First-principles data

Compound  Space group  Case  Functional  Remark  Result
C7 Cr3 Ta4  R3  -  HSE06  -  bulk elastic modulus 293 GPa
Co1 Ni1 Pt2  I4/mmm  -  PBEsol  -  mean density of states in a window of roughly ±0.2 eV centred on E_F 1.256 states/eV per atom; Fermi-surface average of v_F 3.071 10⁵ m/s; spin polarisation near the Fermi level -50.83 %; Voigt–Reuss–Hill shear modulus 117.6 GPa; E_Hill 305.5 GPa; C11 370.2 GPa
FeRh5Ga4  P4/mmm  (101) surface, 11.7 Å film  PBEsol  -  E_vac − E_F 4.2 eV
ScInAl2N4  C2/m  -  PBEsol  -  theoretical E_g (direct) 2.079 eV
C4 Nb1 Ta2 W1  R3m  -  r2SCAN+SOC  -  mean density of states in a window of roughly ±0.2 eV centred on E_F 0.334 states/eV per atom
Ag2Ga2S3Te  C2  As substituting for S (site 1 of 2), 1 in 12  PBEsol  -  theoretical gap between the highest occupied and lowest unoccupied levels 0.000 eV
Se1 Te3 W2  P-6m2  neutral selenium-on-tungsten antisite defect (SeW) (site 3 of 3), 48-atom supercell  r2SCAN+rVV10  -  theoretical gap between the highest occupied and lowest unoccupied levels 0.000 eV
Co3 Ni2 Pd1  P-6m2  neutral cobalt-on-palladium antisite defect (CoPd), 54-atom supercell, elemental reference states  r²SCAN  -  energy of formation -0.6 eV
Ba1 Bi2 O4  R-3m  -  rVV10  -  V/N 21 Å3/atom
Al7 Rh2 Ru5  P2/m  cobalt on the rhodium site (CoRh), 1 of 4 replaced  r²SCAN  -  a-axis length 6.650 Å; cell length b 2.969 Å; cell length c 9.394 Å; average distance from the dopant site to its 8 nearest neighbors 2.553 Å; relative change in volume per atom -0.836 %
Al1 Co1 Ni1 Ta1 (110)  F-43m  film 4.2 angstroms in thickness  HSE06  -  mean density of states in a window of roughly ±0.2 eV centred on E_F 0.883 states/eV per atom
Hf2 Si1  I4/mcm  indium on the silicon site (InSi), 1 of 8 replaced  PBEsol  -  mean density of states in a window of roughly ±0.4 eV centred on E_F 0.548 states/eV per atom
Ga2 S2 Se3  Cm  -  PBEsol  doubtful  hole eff. mass (directional harmonic avg.) 0.751 m_0
Al5 As4 Ga3 P4  R3m  neutral arsenic vacancy (VAs) (next to 4 Al), 48-atom supercell  r²SCAN  -  average outward relaxation of the first-neighbor shell around the defect -0.278 Å; maximum host-atom displacement 0.347 Å
Ba2 Ca1 Mg3  P4/mmm  zirconium on the calcium site (ZrCa), Zr doping level: 25%  TASK  -  mean density of states in a window of roughly ±0.4 eV centred on E_F 0.796 states/eV per atom
Cu2ZnSnSe4  I-42m  -  HSE12  -  theoretical gap between the highest occupied and lowest unoccupied levels 0.962 eV
Ca4 Rh2 Zn3 (001)  C2/m  film 13.1 angstroms in thickness  PBEsol  -  E_vac − E_F 2.8 eV
Mg1 Sc2 Zn1  P4mm  neutral magnesium vacancy (VMg), 32-atom supercell  r²SCAN  -  mean density of states in a window of roughly ±0.4 eV centred on E_F 0.980 states/eV per atom
Al2 Cu1 Ir1  Cmme  silicon on the aluminum site (SiAl) (12-fold site), 1 of 24 replaced  LDA  doubtful: it includes the strain energy of another functional's geometry  substitution energy E_sub 0.8 eV
Sb2S3  P21/m  sheet, 1 layer  HSE06+D3(BJ)  -  EA 3.8 eV
Ga1 Ge1 Pt1 (110)  F-43m  film 4.2 angstroms in thickness  LDA  -  mean density of states in a window of roughly ±0.2 eV centred on E_F 0.379 states/eV per atom
As2 Mg1 Ni4  P42/mnm  -  HSE06  doubtful: it includes the strain energy of another functional's geometry  enthalpy of formation -0.4 eV atom⁻¹
Ca2CdAsSb  Cmc21  -  TPSS  -  theoretical electronic band gap 0.7 eV
Ca3NTe  Pm-3m  neutral N interstitial, 40-atom cell, from the pure elements  PBEsol  -  energy of formation -0.8 eV
I6 Mn1 Sb1 Tl1 (11-20)  P312  film 11.3 angstroms in thickness  HSE06  -  surface energy 0.1 J/m^2
Mg6CrMnO8  P4/mmm  neutral Mg vacancy (site 1 of 3), 32-atom cell, from the pure elements  r2SCAN+rVV10  doubtful: it includes the strain energy of another functional's geometry  energy of formation 1.7 eV
S4 Sn1 Zr1 (100)  P21  film 6.2 angstroms in thickness  HSE06  -  EA 4.8 eV
rhombohedral LaAlO3  -  hydrogen on the oxygen site (HO), 1 of 24 replaced  PBEsol  -  a-axis length 5.341 Å; cell length c 13.07 Å; average distance from the dopant site to its 2 nearest neighbors 1.958 Å; relative change in volume per atom -0.340 %
Mn1 V4 W3 (110)  P4/mmm  film 4.2 angstroms in thickness  PET-OMat-S (machine-learned potential)  -  surface energy 2.8 J/m^2
Ag3 Au2 (001)  C2/m  film 9.1 angstroms in thickness  vdW-DF-cx  doubtful: it includes the strain energy of another functional's geometry  surface energy 1.5 J/m^2
Ag14 Ga1 Ge1  Amm2  neutral nitrogen interstitial defect (N_i), 32-atom supercell, elemental reference states  MACE-MPA-0 (machine-learned potential)  -  energy of formation 1.7 eV
Ag2 Au1  Immm  -  EAM (force field)  -  V/N 17 Å3/atom